MgZn7O8 (space group Pm), -1.5% uniaxial strain along [001], other dimensions held
functional: WC
hole conductivity effective mass (directional harmonic mean): 0.561 m0

Fe$_{2}$CoCu (space group P2/m), cell parameters taken from Fe$_{2}$CoPd
functional: DFT-PBE
⟨d$_{NN}$⟩: 2.612 angstrom
Cu-site bond length averaged over the 12 nearest neighbours: 2.618 angstrom